Computed values

crystal	symmetry	theory	energy of mixing ΔE_mix (reference states: ZnSe and ZnTe, both in space group F-43m) [meV atom⁻¹]
Zn2TeSe	P-4m2	r²SCAN	25.26
Zn4Te3Se	P-43m, no. 215	GGA-PBE	16.05